{"formula": "rhombohedral Co3Pt3Ni", "sg": "R3m", "xc": "PBEsol", "unit-cell parameter a [Å]": 2.645, "unit cell dimension c [Å]": 44.23, "crystal density [g cm⁻³]": 15.25, "mean nearest-neighbor separation [Å]": 2.528, "minimum atomic pair distance r_min [Å]": 2.418}
{"formula": "Hf2Ti4In3", "sg": "C2/m", "case": "neutral Hf-on-In antisite (next to 4 Hf, 2 In and 6 Ti), 27-atom cell", "xc": "HSE06", "near-Fermi-level density of states (DOS, window half-width ≈ 0.4 eV) [states/eV per atom]": 0.611}
{"formula": "tetragonal SrMg2Rh2", "sg": "I4/mmm", "case": "neutral interstitial H atom, 25 atoms/cell", "xc": "PBEsol", "near-Fermi-level density of states (DOS, window half-width ≈ 0.4 eV) [states/eV per atom]": 0.423}
{"formula": "trigonal Sn3S2Se4", "sg": "P-3m1", "case": "substitutional As impurity at the S site, 1 in every 8 substituted", "xc": "PBEsol+D3(BJ)", "total spin moment per cell [Bohr magnetons]": 0.968, "highest spin magnetic moment among all atomic sites [Bohr magnetons]": 0.331}
{"formula": "tetragonal ScNi2Au", "sg": "P4/mmm", "case": "neutral Sc antisite on the Ni site, 32 atoms/cell", "xc": "vdW-DF", "remark": "doubtful", "near-Fermi-level density of states (DOS, window half-width ≈ 0.4 eV) [states/eV per atom]": 0.356}
{"formula": "Ba4SrAu2O8", "sg": "I4/mmm", "case": "neutral Ba vacancy, 60-atom cell, from the pure elements", "xc": "r2SCAN", "formation enthalpy [eV]": 5.69}
{"formula": "trigonal Al2BP2As", "sg": "P3m1", "case": "substitutional Sb impurity at the As site (next to 4 Al), 1 in every 8 substituted", "xc": "WC", "remark": "doubtful: it includes the strain energy of another functional's geometry", "substitution energy [eV]": 1.60}
{"formula": "Cd2Zn2TeS3", "sg": "Cm", "xc": "Stillinger-Weber (force field)", "mean atomic volume [Å³ per atom]": 24.3}
{"formula": "KHSe3", "sg": "P-1", "case": "(100) surface, 6.3 Å film", "xc": "PBEsol+D3(BJ)", "ionization potential [eV]": 4.42}
{"formula": "trigonal Ag3In4Sn", "sg": "P3m1", "case": "substitutional Sb impurity at the Sn site, 1 in every 4 substituted", "xc": "PBEsol", "remark": "doubtful", "substitution energy [eV]": 0.24}
{"formula": "BaPt2As2", "sg": "I4/mmm", "case": "(100) surface, 8.9 Å film", "xc": "HSEsol", "remark": "doubtful", "work function φ [eV]": 4.03}
{"formula": "tetragonal CaSnS2", "sg": "P4/nmm", "xc": "r2SCAN", "mean atomic volume [Å³ per atom]": 24.1}
{"formula": "monoclinic Sr2VN3", "sg": "C2/c", "xc": "r2SCAN+rVV10", "mean atomic volume [Å³ per atom]": 15.9}
{"formula": "monoclinic ordered SnTe0.625S0.375", "sg": "Cm", "xc": "rev-vdW-DF2", "effective mass of electrons [m_e]": 0.18}
{"formula": "rhombohedral Zr2VAl3", "sg": "R-3m", "case": "neutral vanadium antisite on the Al site, 24 atoms/cell", "xc": "LDA", "near-Fermi-level density of states (DOS, window half-width ≈ 0.4 eV) [states/eV per atom]": 0.947}
{"formula": "tetragonal Ba2AlNbO6 (barium aluminum niobate)", "sg": "P4/mmm", "xc": "rev-vdW-DF2", "computed max. energy gap near E_F [eV]": 0.372, "computed energy gap between occupied and unoccupied states [eV]": 0.372}